Relaxed structures from a DFT study of these cases:
- Pt on Si's site with added H near the interface of SiO2 on Si(001) (model 3)
- Pt on Si's site near the interface of SiO2 on Si(001) (model 3)

They can include metastable forms and reference structures, such as a clean host or a free molecule. Learned potentials proposed many of the starting structures, and made any amorphous part.

A periodic cell (H7O69PtSi132, charge -3), relaxed in r2SCAN:
209
Lattice="10.8886 0 0 0 10.8886 0 0.5359 0.1607 30.0152" pbc="T T T"
O 2.82 8.179 0.138
O 8.33 2.688 0.236
Si 1.667 7.096 0.633
Si 3.936 9.297 0.649
Si 1.305 1.28 0.748
Si 4.402 4.103 0.664
Si 7.257 1.557 0.797
Si 7.468 7.369 0.799
Si 9.143 9.086 0.764
Si 9.44 3.751 0.857
Si 2.821 5.399 1.86
Si 2.84 0.012 1.981
Si 8.34 5.499 1.976
Si 0.089 8.199 1.975
Si 5.58 8.199 1.951
Si 5.683 2.758 2.062
Si 8.302 10.825 2.102
Si 0.046 2.594 2.189
Si 4.235 1.369 3.335
Si 1.496 4.063 3.33
Si 4.225 6.749 3.271
Si 6.991 4.148 3.403
Si 9.723 6.775 3.385
Si 1.46 9.547 3.356
Si 6.844 9.549 3.42
Si 9.626 1.245 3.53
Si 2.857 8.133 4.629
Si 2.864 2.717 4.687
Si 8.291 2.723 4.748
Si 0.169 5.409 4.731
Si 5.557 5.443 4.713
Si 8.286 8.147 4.675
Si 0.144 10.822 4.812
Si 5.533 10.912 4.763
Si 1.509 1.349 6.082
Si 6.92 1.375 6.106
Si 9.688 4.047 6.088
Si 4.213 4.07 6.075
Si 1.531 6.788 6.062
Si 6.94 6.79 6.066
Si 4.178 9.493 6.056
Si 9.634 9.465 6.106
Si 0.138 2.686 7.448
Si 2.863 5.425 7.444
Si 8.307 5.411 7.418
Si 0.134 8.113 7.428
Si 5.56 8.14 7.411
Si 2.842 10.855 7.43
Si 8.286 10.87 7.438
Si 5.567 2.725 7.451
Si 4.203 1.343 8.776
Si 9.65 1.335 8.817
Si 1.492 4.052 8.799
Si 6.95 4.07 8.811
Si 4.226 6.785 8.819
Si 9.675 6.752 8.791
Si 1.474 9.496 8.794
Si 6.913 9.494 8.774
Si 8.282 8.111 10.108
Si 5.548 10.863 10.113
Si 2.878 2.712 10.154
Si 8.296 2.701 10.191
Si 5.602 5.429 10.182
Si 11.014 5.38 10.165
Si 2.841 8.149 10.169
Si 11.015 10.851 10.168
Si 1.52 1.335 11.501
Si 6.867 1.322 11.485
Si 4.285 4.02 11.536
Si 1.517 6.722 11.521
Si 9.634 9.447 11.477
Si 4.188 9.554 11.519
Si 9.635 4.092 11.578
Si 6.99 6.764 11.553
Si 11.064 2.699 12.845
Si 10.954 8.032 12.828
Si 5.586 8.186 12.81
Si 8.232 10.813 12.782
Si 5.641 2.697 12.938
Si 2.959 5.417 12.895
Si 2.836 10.895 12.941
Si 8.205 5.338 13.025
Si 9.597 1.306 14.052
Si 1.408 9.408 14.1
Si 1.578 4.048 14.225
Si 4.306 6.876 14.243
Si 6.888 9.516 14.241
Si 4.21 1.405 14.305
Si 9.621 6.738 14.291
Pt 6.781 4.099 14.444
Si 10.874 10.739 15.372
Si 8.362 2.693 15.462
H 5.836 3.26 15.467
Si 2.802 8.171 15.513
Si 11.089 5.384 15.575
Si 8.268 8.185 15.627
Si 5.591 10.932 15.64
Si 3.117 3.006 15.733
Si 5.804 5.815 15.746
O 1.07 0.847 16.096
Si 10.108 3.611 16.741
Si 7.304 1.182 16.881
Si 4.208 4.711 16.907
Si 1.764 6.561 16.888
Si 4.008 9.653 16.854
Si 9.378 9.765 16.893
Si 0.86 2.017 17.194
O 2.39 2.573 17.213
Si 6.895 7.23 17.295
O 2.932 5.593 17.508
O 8.323 10.898 17.465
H 3.103 10.588 17.582
H 9.723 3.989 18.121
O 6.756 2.033 18.189
O 4.953 4.032 18.215
O 1.048 7.246 18.196
O 9.959 9.021 18.254
Si 5.386 8.618 18.389
O 0.353 1.247 18.548
Si 6.297 3.429 18.854
O 7.528 4.497 18.918
Si 10.591 7.695 18.938
O 9.551 6.445 18.972
Si 7.956 6.067 19.11
O 5.938 9.913 19.281
O 4.775 7.595 19.561
Si 10.926 1.26 20.113
O 5.882 3.1 20.388
O 9.335 1.211 20.499
O 11.021 8.134 20.452
O 0.671 2.616 20.707
O 7.716 6.352 20.73
O 0.685 10.792 20.75
O 4.616 0.815 20.848
Si 5.631 10.451 20.764
O 3.271 3.026 21.013
Si 4.726 2.383 21.234
Si 4.58 7.712 21.156
O 1.588 4.998 21.416
Si 10.91 9.451 21.373
O 7.022 10.963 21.402
O 3.053 7.304 21.519
Si 8.591 0.291 21.614
Si 1.792 3.377 21.566
O 4.946 9.234 21.608
O 9.33 9.738 21.636
O 5.52 6.709 22.011
Si 7.022 6.14 22.169
Si 2.337 6.104 22.325
O 7 4.583 22.655
O 5.198 2.575 22.781
O 0.757 9.189 22.785
O 8.765 0.987 23.063
O 1.551 2.86 23.08
O 3.471 5.269 23.13
O 1.343 6.719 23.438
O 7.738 6.982 23.366
Si 6.21 3.53 23.607
H 2.016 3.278 23.812
Si 0.671 8.091 23.958
O 10.037 7.765 24.308
Si 8.094 1.22 24.504
O 7.207 2.575 24.451
O 5.349 4.392 24.679
Si 3.923 5.137 24.664
Si 8.59 7.228 24.716
O 7.187 10.811 24.92
O 2.753 4.219 25.324
O 4.038 6.592 25.342
O 1.397 8.653 25.27
O 9.316 1.441 25.539
O 8.729 5.824 25.528
O 7.951 8.374 25.677
O 5.438 8.836 25.738
Si 6.883 9.569 25.933
H 2.858 10.616 25.893
O 0.762 2.69 26.161
Si 4.545 7.667 26.446
Si 2.156 9.455 26.452
Si 2.038 3.569 26.625
Si 10.161 2.237 26.66
O 9.36 3.615 26.983
Si 8.976 5.195 27.006
O 3.249 8.408 27.075
O 3.127 2.614 27.331
O 5.296 4.145 27.424
O 6.932 10.194 27.427
O 5.402 6.826 27.54
O 1.084 9.971 27.544
O 1.626 4.78 27.594
O 5.369 1.435 27.748
O 10.193 6.029 27.701
O 7.601 5.359 27.827
O 10.358 1.193 27.883
Si 4.573 2.813 28.03
Si 6.021 5.436 28.122
Si 6.15 0.224 28.518
Si 0.579 5.519 28.587
Si 11.026 10.769 28.596
O 9.923 9.744 29.19
O 1.387 6.714 29.302
O 5.099 10.17 29.305
H 7.701 7.283 29.382
O 7.213 0.929 29.491
O 4.413 3.114 29.605
O 10.9 4.426 29.614
O 5.765 5.343 29.717
H 2.361 2.389 29.773
O 0.987 0.343 29.876

A periodic cell (H7O69PtSi132, charge -2, net moment 1 μB), relaxed in r2SCAN:
209
Lattice="10.8886 0 0 0 10.8886 0 0.5359 0.1607 30.0152" pbc="T T T"
O 2.822 8.176 0.141
O 8.331 2.688 0.236
Si 4.402 4.103 0.644
Si 1.667 7.089 0.614
Si 3.94 9.298 0.632
Si 1.297 1.272 0.726
Si 9.145 9.087 0.744
Si 7.255 1.553 0.776
Si 9.444 3.757 0.836
Si 7.463 7.363 0.771
Si 2.823 5.397 1.855
Si 5.584 8.192 1.943
Si 2.838 0.013 1.973
Si 8.334 5.5 1.967
Si 0.095 8.193 1.966
Si 5.68 2.755 2.052
Si 8.302 10.827 2.094
Si 0.051 2.6 2.179
Si 4.237 1.365 3.33
Si 1.498 4.065 3.328
Si 4.231 6.744 3.267
Si 1.463 9.545 3.349
Si 6.992 4.141 3.396
Si 9.725 6.771 3.377
Si 6.849 9.545 3.412
Si 9.636 1.244 3.519
Si 2.859 8.13 4.636
Si 2.866 2.714 4.694
Si 0.17 5.411 4.738
Si 5.564 5.438 4.718
Si 8.288 8.143 4.689
Si 8.297 2.715 4.755
Si 0.149 10.822 4.815
Si 5.538 10.907 4.766
Si 1.511 1.347 6.089
Si 6.923 1.369 6.111
Si 9.689 4.047 6.096
Si 4.218 4.067 6.082
Si 1.531 6.788 6.071
Si 6.942 6.785 6.074
Si 4.183 9.489 6.063
Si 9.639 9.467 6.113
Si 8.309 5.41 7.432
Si 0.138 8.115 7.442
Si 5.564 8.136 7.422
Si 2.845 10.854 7.44
Si 0.144 2.686 7.46
Si 5.572 2.721 7.461
Si 2.866 5.425 7.455
Si 8.289 10.868 7.452
Si 4.207 1.339 8.785
Si 9.656 1.334 8.829
Si 1.502 4.048 8.81
Si 6.954 4.066 8.822
Si 9.681 6.749 8.802
Si 4.231 6.782 8.83
Si 1.48 9.495 8.806
Si 6.917 9.489 8.785
Si 8.288 8.108 10.12
Si 5.549 10.855 10.122
Si 2.884 2.705 10.166
Si 8.301 2.7 10.202
Si 5.607 5.426 10.193
Si 11.023 5.379 10.176
Si 2.846 8.146 10.181
Si 11.02 10.85 10.179
Si 1.524 1.332 11.513
Si 6.871 1.316 11.488
Si 4.289 4.019 11.549
Si 1.522 6.723 11.531
Si 9.638 9.447 11.486
Si 4.191 9.549 11.532
Si 9.641 4.091 11.586
Si 6.994 6.764 11.561
Si 10.96 8.034 12.836
Si 5.592 8.183 12.821
Si 8.232 10.809 12.787
Si 5.642 2.678 12.944
Si 11.068 2.699 12.853
Si 2.96 5.415 12.904
Si 8.218 5.345 13.03
Si 2.838 10.891 12.952
Si 9.593 1.309 14.051
Si 1.413 9.406 14.111
Si 1.577 4.05 14.233
Si 6.889 9.518 14.249
Si 4.205 1.403 14.319
Si 9.625 6.746 14.3
Si 4.317 6.863 14.25
Pt 6.765 4.113 14.435
H 5.799 3.286 15.444
Si 10.875 10.743 15.379
Si 8.348 2.696 15.455
Si 2.812 8.164 15.519
Si 11.089 5.388 15.58
Si 8.272 8.192 15.634
Si 5.585 10.928 15.648
Si 3.111 3.012 15.746
Si 5.812 5.814 15.779
O 1.069 0.863 16.086
Si 10.092 3.619 16.737
Si 7.291 1.187 16.885
Si 4.203 4.712 16.93
Si 1.762 6.564 16.897
Si 4.005 9.65 16.863
Si 9.379 9.774 16.902
Si 0.847 2.022 17.195
O 2.373 2.587 17.22
Si 6.905 7.242 17.306
O 2.929 5.597 17.519
O 8.324 10.913 17.457
H 3.09 10.587 17.575
H 9.7 3.998 18.113
O 6.751 2.042 18.186
O 4.945 4.029 18.233
O 1.044 7.263 18.192
O 9.951 9.029 18.262
Si 5.387 8.625 18.4
O 0.337 1.244 18.539
Si 6.295 3.432 18.867
O 7.523 4.505 18.916
Si 10.589 7.703 18.944
O 9.553 6.448 18.968
Si 7.961 6.07 19.117
O 5.937 9.921 19.283
O 4.78 7.594 19.562
Si 10.923 1.262 20.11
O 5.89 3.097 20.398
O 9.332 1.215 20.496
O 11.02 8.138 20.455
O 0.674 2.621 20.687
O 7.721 6.355 20.732
O 0.684 10.796 20.745
Si 5.63 10.455 20.771
O 4.614 0.818 20.854
O 3.274 3.033 21.006
Si 4.723 2.385 21.24
Si 4.582 7.712 21.159
O 1.585 5.001 21.408
Si 10.911 9.457 21.375
O 7.022 10.965 21.404
O 3.053 7.304 21.513
Si 8.591 0.295 21.615
Si 1.791 3.38 21.554
O 4.947 9.234 21.608
O 9.331 9.743 21.639
O 5.521 6.708 22.011
Si 7.023 6.139 22.169
Si 2.336 6.105 22.319
O 7.004 4.583 22.654
O 5.192 2.582 22.788
O 0.759 9.194 22.787
O 8.766 0.995 23.062
O 1.546 2.857 23.066
O 3.471 5.268 23.122
O 1.347 6.721 23.436
O 7.741 6.984 23.363
Si 6.211 3.534 23.607
H 2.02 3.267 23.796
Si 0.674 8.091 23.955
O 10.041 7.762 24.311
Si 8.089 1.222 24.499
O 7.204 2.578 24.456
O 5.356 4.405 24.679
Si 3.923 5.137 24.654
Si 8.594 7.228 24.71
O 7.184 10.81 24.911
O 2.76 4.207 25.315
O 4.023 6.589 25.343
O 1.399 8.653 25.27
O 9.307 1.435 25.544
O 8.727 5.821 25.524
O 7.952 8.371 25.675
O 5.436 8.832 25.724
Si 6.882 9.564 25.916
H 2.856 10.624 25.891
O 0.758 2.685 26.153
Si 4.541 7.668 26.434
Si 2.159 9.458 26.444
Si 2.035 3.564 26.609
Si 10.157 2.235 26.652
O 9.363 3.615 26.987
Si 8.971 5.193 26.997
O 3.254 8.416 27.075
O 3.116 2.611 27.334
O 5.287 4.145 27.42
O 6.929 10.188 27.416
O 5.4 6.828 27.533
O 1.091 9.969 27.548
O 1.623 4.782 27.576
O 5.366 1.435 27.741
O 10.182 6.03 27.704
O 7.598 5.354 27.825
O 10.359 1.195 27.885
Si 4.565 2.811 28.019
Si 6.016 5.437 28.106
Si 6.15 0.222 28.497
Si 0.578 5.518 28.565
Si 11.022 10.766 28.584
O 9.915 9.736 29.175
O 1.386 6.712 29.29
O 5.101 10.172 29.297
H 7.709 7.288 29.352
O 7.216 0.922 29.476
O 4.411 3.107 29.601
O 10.913 4.425 29.605
H 2.352 2.366 29.739
O 5.76 5.346 29.706
O 0.962 0.327 29.888

A periodic cell (H7O69PtSi132, charge -2, net moment 1 μB), relaxed in r2SCAN:
209
Lattice="10.8886 0 0 0 10.8886 0 0.5359 0.1607 30.0152" pbc="T T T"
O 2.802 8.189 0.14
O 8.312 2.699 0.237
Si 4.388 4.108 0.646
Si 1.647 7.099 0.61
Si 3.923 9.31 0.627
Si 1.281 1.289 0.726
Si 9.133 9.099 0.75
Si 7.239 1.561 0.778
Si 9.423 3.771 0.833
Si 7.445 7.378 0.772
Si 2.805 5.408 1.855
Si 5.567 8.207 1.946
Si 2.824 0.03 1.972
Si 8.317 5.516 1.969
Si 0.083 8.205 1.974
Si 5.668 2.77 2.061
Si 8.289 10.842 2.1
Si 10.921 2.616 2.18
Si 4.22 1.381 3.335
Si 1.478 4.082 3.332
Si 4.211 6.76 3.27
Si 6.978 4.162 3.405
Si 9.706 6.786 3.383
Si 1.449 9.563 3.354
Si 6.831 9.561 3.416
Si 9.62 1.262 3.525
Si 2.842 8.148 4.646
Si 2.848 2.733 4.701
Si 0.152 5.427 4.747
Si 5.546 5.463 4.728
Si 8.269 8.16 4.698
Si 5.523 0.037 4.773
Si 8.283 2.734 4.765
Si 0.136 10.841 4.824
Si 1.495 1.369 6.102
Si 6.906 1.391 6.118
Si 4.197 4.092 6.086
Si 9.671 4.066 6.111
Si 1.509 6.808 6.079
Si 6.919 6.814 6.09
Si 4.166 9.513 6.074
Si 9.621 9.488 6.12
Si 8.285 5.429 7.44
Si 5.549 8.177 7.446
Si 0.133 2.708 7.479
Si 5.554 2.747 7.465
Si 2.848 5.45 7.464
Si 11.005 8.135 7.453
Si 2.832 10.879 7.455
Si 8.277 10.895 7.46
Si 4.192 1.373 8.797
Si 9.644 1.353 8.844
Si 1.491 4.074 8.83
Si 6.934 4.087 8.834
Si 4.211 6.809 8.837
Si 9.651 6.768 8.811
Si 1.463 9.515 8.814
Si 6.899 9.544 8.813
Si 8.261 8.135 10.126
Si 2.874 2.734 10.189
Si 8.281 2.715 10.212
Si 5.577 5.446 10.198
Si 10.99 5.397 10.186
Si 2.827 8.172 10.19
Si 5.546 10.932 10.16
Si 11.008 10.865 10.196
Si 1.51 1.355 11.526
Si 1.485 6.745 11.529
Si 9.612 9.462 11.496
Si 4.176 9.597 11.521
Si 6.853 1.4 11.566
Si 4.275 4.048 11.581
Si 9.61 4.098 11.602
Si 6.956 6.794 11.558
Si 10.941 8.052 12.845
Si 5.557 8.225 12.81
Si 8.212 10.826 12.799
Si 11.039 2.701 12.87
Si 2.913 5.438 12.902
Si 8.19 5.395 13.012
Si 2.853 10.935 12.963
Si 5.702 2.861 13.054
Si 9.634 1.238 14.073
Si 1.418 9.421 14.104
Si 1.567 4.034 14.24
Si 4.216 6.951 14.218
Si 4.274 1.439 14.329
Si 9.625 6.732 14.318
Si 6.885 9.513 14.253
Pt 6.997 4.155 14.59
Si 10.896 10.706 15.388
Si 8.439 2.57 15.529
Si 2.76 8.195 15.538
Si 11.076 5.342 15.606
Si 5.728 5.865 15.596
Si 8.258 8.166 15.636
Si 3.114 2.964 15.729
Si 5.602 10.918 15.668
H 7.799 4.806 15.832
O 1.097 0.809 16.114
Si 10.162 3.538 16.792
Si 4.242 4.667 16.814
Si 7.329 1.107 16.936
Si 1.773 6.527 16.89
Si 3.993 9.659 16.869
Si 9.402 9.717 16.907
Si 0.915 1.965 17.233
O 2.446 2.52 17.227
Si 6.849 7.178 17.25
O 2.992 5.573 17.433
O 8.337 10.818 17.52
H 3.115 10.6 17.621
O 5.035 4.016 18.098
O 6.783 1.973 18.23
H 9.753 3.921 18.163
O 1.082 7.149 18.241
O 10.028 8.967 18.237
Si 5.369 8.584 18.376
O 0.416 1.18 18.577
Si 6.322 3.399 18.83
O 7.564 4.452 18.904
O 9.538 6.419 18.945
Si 10.616 7.637 18.948
Si 7.949 6.032 19.081
O 5.958 9.862 19.264
O 4.746 7.567 19.542
Si 10.937 1.205 20.132
O 5.837 3.131 20.351
O 9.337 1.145 20.476
O 11.02 8.079 20.466
O 0.646 2.572 20.735
O 7.688 6.339 20.692
Si 5.631 10.424 20.738
O 4.637 0.805 20.793
O 0.689 10.74 20.78
O 3.246 2.986 20.998
Si 4.554 7.695 21.139
Si 4.713 2.368 21.202
O 1.572 4.961 21.426
Si 10.905 9.397 21.387
O 7.019 10.917 21.394
O 3.031 7.273 21.508
Si 8.59 0.238 21.601
Si 1.777 3.339 21.575
O 4.911 9.223 21.576
O 9.323 9.682 21.637
O 5.506 6.705 21.994
Si 7.005 6.128 22.138
Si 2.33 6.07 22.323
O 6.986 4.572 22.624
O 5.199 2.554 22.747
O 0.746 9.138 22.804
O 8.772 0.947 23.044
O 1.561 2.825 23.095
O 3.479 5.24 23.115
O 7.728 6.965 23.338
O 1.356 6.676 23.459
Si 6.208 3.511 23.574
H 2.032 3.254 23.816
Si 0.662 8.038 23.972
O 10.03 7.696 24.313
O 7.215 2.561 24.412
Si 8.097 1.205 24.476
Si 3.933 5.117 24.647
O 5.353 4.361 24.664
Si 8.566 7.2 24.697
O 7.184 10.805 24.91
O 2.761 4.21 25.323
O 4.052 6.573 25.328
O 1.364 8.609 25.296
O 9.316 1.433 25.518
O 8.67 5.797 25.522
O 7.939 8.36 25.655
O 5.428 8.835 25.725
Si 6.878 9.559 25.912
H 2.835 10.586 25.87
O 0.754 2.693 26.158
Si 4.545 7.657 26.426
Si 2.145 9.427 26.446
Si 10.152 2.229 26.639
Si 2.034 3.568 26.615
O 9.347 3.6 26.981
Si 8.954 5.178 26.993
O 3.249 8.389 27.068
O 3.113 2.61 27.338
O 5.284 4.145 27.421
O 6.927 10.183 27.414
O 5.409 6.827 27.528
O 1.627 4.782 27.589
O 1.095 9.955 27.561
O 5.366 1.436 27.736
O 10.178 6.021 27.673
O 10.351 1.182 27.866
O 7.599 5.341 27.851
Si 4.564 2.811 28.02
Si 6.014 5.435 28.11
Si 6.146 0.22 28.493
Si 0.565 5.524 28.557
Si 11.019 10.764 28.58
O 9.91 9.741 29.18
O 1.36 6.724 29.289
O 5.09 10.174 29.29
H 7.694 7.306 29.352
O 7.204 0.92 29.482
O 4.412 3.104 29.602
O 10.887 4.438 29.599
H 2.339 2.39 29.746
O 5.743 5.354 29.709
O 0.953 0.345 29.881

A periodic cell (H7O69PtSi132, charge -1), relaxed in r2SCAN:
209
Lattice="10.8886 0 0 0 10.8886 0 0.5359 0.1607 30.0152" pbc="T T T"
O 2.831 8.17 0.146
O 8.339 2.685 0.24
Si 4.411 4.099 0.637
Si 1.675 7.082 0.61
Si 3.948 9.293 0.628
Si 1.302 1.261 0.72
Si 9.152 9.081 0.739
Si 7.262 1.548 0.77
Si 9.455 3.752 0.831
Si 7.47 7.355 0.764
Si 2.832 5.391 1.854
Si 5.594 8.184 1.94
Si 8.342 5.495 1.964
Si 0.105 8.187 1.964
Si 2.845 10.896 1.973
Si 5.688 2.751 2.05
Si 8.309 10.823 2.091
Si 0.062 2.595 2.176
Si 4.246 1.358 3.327
Si 1.508 4.059 3.326
Si 4.242 6.735 3.264
Si 1.473 9.537 3.349
Si 7.004 4.132 3.395
Si 9.735 6.763 3.374
Si 6.859 9.537 3.409
Si 9.648 1.236 3.514
Si 2.869 8.12 4.638
Si 2.875 2.706 4.694
Si 0.18 5.404 4.738
Si 5.576 5.429 4.719
Si 8.298 8.135 4.691
Si 8.31 2.704 4.758
Si 0.159 10.814 4.815
Si 5.549 10.899 4.765
Si 1.522 1.34 6.088
Si 6.934 1.357 6.111
Si 9.702 4.039 6.098
Si 4.229 4.057 6.081
Si 1.541 6.78 6.071
Si 6.953 6.776 6.073
Si 4.194 9.48 6.062
Si 9.649 9.461 6.113
Si 8.319 5.401 7.43
Si 0.149 8.108 7.441
Si 5.576 8.127 7.422
Si 2.854 10.846 7.438
Si 0.161 2.679 7.465
Si 5.584 2.71 7.46
Si 2.878 5.416 7.456
Si 8.3 10.858 7.455
Si 4.22 1.323 8.782
Si 9.668 1.328 8.826
Si 1.525 4.037 8.818
Si 6.965 4.056 8.818
Si 9.695 6.737 8.798
Si 4.241 6.773 8.829
Si 1.492 9.487 8.804
Si 6.93 9.474 8.787
Si 8.304 8.092 10.119
Si 5.554 10.835 10.12
Si 2.906 2.686 10.174
Si 8.309 2.693 10.199
Si 5.62 5.415 10.19
Si 11.038 5.372 10.174
Si 2.856 8.139 10.178
Si 11.03 10.843 10.173
Si 1.533 1.319 11.511
Si 6.882 1.297 11.474
Si 1.532 6.721 11.527
Si 9.65 9.437 11.477
Si 4.197 9.534 11.539
Si 4.308 4.016 11.556
Si 9.654 4.084 11.579
Si 6.999 6.754 11.56
Si 11.08 2.694 12.844
Si 10.973 8.038 12.831
Si 5.602 8.168 12.827
Si 8.232 10.785 12.773
Si 2.96 5.402 12.895
Si 5.653 2.632 12.953
Si 8.251 5.347 13.032
Si 2.842 10.883 12.953
Si 9.582 1.308 14.012
Si 1.424 9.402 14.115
Si 1.572 4.054 14.227
Si 4.333 6.823 14.24
Si 4.186 1.397 14.337
Si 9.634 6.767 14.3
Si 6.886 9.515 14.252
Pt 6.732 4.147 14.421
Si 8.304 2.687 15.398
H 5.708 3.348 15.396
Si 10.87 10.747 15.381
Si 2.824 8.138 15.521
Si 11.087 5.4 15.568
Si 8.273 8.204 15.637
Si 5.56 10.908 15.65
Si 3.086 3.027 15.759
Si 5.824 5.81 15.857
O 1.049 0.891 16.071
Si 10.035 3.646 16.69
Si 7.243 1.195 16.869
Si 1.746 6.568 16.907
Si 3.99 9.634 16.874
Si 9.368 9.794 16.904
Si 4.179 4.714 16.977
Si 0.793 2.04 17.184
O 2.309 2.633 17.219
Si 6.919 7.274 17.332
O 8.318 10.957 17.421
O 2.906 5.605 17.547
H 3.048 10.574 17.548
H 9.611 4.023 18.055
O 6.734 2.073 18.157
O 1.019 7.3 18.169
O 4.911 4.025 18.274
O 9.916 9.049 18.27
Si 5.378 8.638 18.424
O 11.164 1.27 18.521
Si 6.28 3.439 18.889
O 7.496 4.524 18.918
Si 10.571 7.724 18.948
O 9.548 6.458 18.967
Si 7.958 6.081 19.14
O 5.924 9.941 19.29
O 4.791 7.594 19.573
Si 10.908 1.282 20.107
O 5.902 3.073 20.413
O 9.324 1.24 20.511
O 11.014 8.157 20.45
O 0.688 2.636 20.656
O 7.724 6.36 20.747
O 0.678 10.81 20.719
Si 5.627 10.462 20.79
O 4.603 0.816 20.876
O 3.282 3.046 21.005
Si 4.585 7.71 21.174
Si 4.721 2.384 21.26
O 1.587 5.01 21.4
Si 10.911 9.477 21.373
O 7.021 10.977 21.407
Si 1.794 3.389 21.546
O 3.054 7.308 21.513
Si 8.589 0.312 21.629
O 4.956 9.23 21.618
O 9.333 9.763 21.638
O 5.523 6.701 22.019
Si 7.025 6.138 22.188
Si 2.33 6.111 22.321
O 7.008 4.579 22.661
O 5.189 2.587 22.803
O 0.767 9.213 22.778
O 1.537 2.855 23.05
O 8.76 1.006 23.075
O 3.461 5.273 23.125
O 1.335 6.734 23.427
O 7.743 6.986 23.373
Si 6.211 3.539 23.622
H 2.008 3.254 23.788
Si 0.675 8.11 23.949
O 10.039 7.792 24.302
Si 8.083 1.224 24.515
O 7.198 2.581 24.475
O 5.355 4.42 24.682
Si 3.915 5.139 24.658
Si 8.603 7.236 24.716
O 7.179 10.808 24.915
O 2.759 4.195 25.309
O 1.407 8.667 25.261
O 4.007 6.589 25.351
O 8.754 5.828 25.523
O 9.3 1.432 25.561
O 7.953 8.369 25.685
O 5.435 8.828 25.724
Si 6.88 9.56 25.918
H 2.86 10.636 25.895
O 0.757 2.677 26.155
Si 4.534 7.669 26.436
Si 2.163 9.468 26.441
Si 2.035 3.559 26.605
Si 10.157 2.235 26.661
O 9.369 3.619 26.996
Si 8.976 5.197 26.998
O 3.252 8.425 27.078
O 3.114 2.61 27.338
O 5.286 4.143 27.42
O 6.93 10.182 27.419
O 5.391 6.828 27.538
O 1.089 9.973 27.544
O 1.623 4.782 27.567
O 5.368 1.433 27.74
O 10.18 6.033 27.722
O 7.595 5.361 27.813
O 10.359 1.2 27.899
Si 4.566 2.809 28.017
Si 6.015 5.437 28.099
Si 6.153 0.221 28.494
Si 0.584 5.515 28.562
Si 11.023 10.765 28.582
O 9.918 9.731 29.175
O 1.394 6.706 29.291
H 7.718 7.28 29.345
O 5.106 10.173 29.301
O 7.22 0.918 29.475
O 4.418 3.1 29.602
O 10.931 4.418 29.608
H 2.361 2.351 29.731
O 5.769 5.343 29.704
O 0.962 0.314 29.895
